| Crystal | Space group | Functional | Remark | Result |
|---|---|---|---|---|
| MgZn$_{2}$Ga$_{3}$ intermetallic | Cmmm, orthorhombic | DFT (r2SCAN) | - | ħω_p (intraband, unscreened) 9.80 eV; lowest principal unscreened plasma frequency 9.51 eV; position of the lowest plasmon resonance 13.47 eV; Q$_{LSP}$ (−ε′/ε″) at 633 nm 1.3; solar absorptivity of the opaque material 14 %; visible light transmittance of a 10 nm film 9 % |
| Sr$_{2}$YPd$_{9}$ intermetallic | R-3m, rhombohedral | DFT (r2SCAN) | - | ω$_{p}$ 2.92 eV; √⟨v_F²⟩ 3.36 ×10⁵ m/s; bulk resistivity × electron mean free path 21.7 ×10⁻¹⁶ Ω m²; lowest plasma frequency ω$_{p}$ 2.14 eV; ħω_p (max) 3.24 eV; resistivity scaling figure of merit ρλ for the best axis 18.7 ×10⁻¹⁶ Ω m² |
| sodium yttrium plutonium chloride NaYPuCl$_{6}$ | P-31c, trigonal | r2SCAN+U | - | site-projected magnetic moment of Pu 5.52 μ_B |
| Nb$_{2}$RhGa$_{3}$ intermetallic | P6$_{3}$/mmc, hexagonal | DFT (r2SCAN) | - | shear modulus 90.2 GPa; elastic modulus (E) 232 GPa; Poisson's ratio σ 0.29; crystallographic density D$_{x}$ 9.05 g/cm3; inverse volume compressibility 183 GPa; A$_{U}$ 0.06 |
| Li5Mn5O12 | C2/m | r2SCAN+U | - | hole mass along the a-axis 3.9 m₀; hole effective mass along the b axis 21 m₀ |
| SrCaCu intermetallic | Cmcm, orthorhombic | DFT (r2SCAN) | - | nearest-neighbour spacing d(Cu–Cu) 2.48 angstrom; distance between the nearest calcium and copper atoms 2.98 angstrom; distance between the nearest strontium and copper atoms 3.47 angstrom |
| thorium chromium boride ThCr$_{2}$B$_{6}$ | Immm, orthorhombic | DFT (r2SCAN) | metallic, and in good metals electrons carry most of the heat | B/G 1.14; longitudinal sound velocity 8.38 km/s; transverse acoustic velocity 5.33 km/s; average speed of sound 5.86 km/s; T$_{Debye}$ 825 K; theoretical minimum κ$_{L}$ 2.4 W m-1 K-1 |
| cesium palladium selenide Cs$_{2}$Pd$_{3}$Se$_{4}$ | Fmmm, orthorhombic | r2SCAN+rVV10 shifted to the HSE06 gap | - | a-axis refractive index at 589 nm 3.04; refractive index at 589 nm for light polarized along b 3.11; index of refraction for c-polarized light (589 nm) 3.74 |
| LaMgPd$_{2}$Zn$_{2}$ intermetallic | P-3m1, trigonal | DFT (r2SCAN) | - | formation energy per atom -0.63 eV per atom |
| Nb$_{6}$FeAl$_{2}$ intermetallic | P-62m, hexagonal | DFT (r2SCAN) | - | Nb 4d PDOS at E$_{F}$ (states/eV/Nb atom) 0.65; Fe 3d PDOS at E$_{F}$ (states/eV/Fe atom) 0.67; Al 3p PDOS at E$_{F}$ (states/eV/Al atom) 0.17 |
| iron nickel silicide FeNiSi | Pnma, orthorhombic | DFT (r2SCAN) | - | mean Bader effective charge Q$_{B}$ of Fe 0.34 e; mean Bader effective charge Q$_{B}$ of Ni -0.54 e; mean Bader effective charge Q$_{B}$ of Si 0.21 e |
| PdAg$_{3}$Au$_{2}$ intermetallic | P6/mmm, hexagonal | DFT (r2SCAN) | - | reflectance at 450 nm 56 %; reflectance at 550 nm 62 %; reflectance at 633 nm 64 %; reflectance at 650 nm 65 % |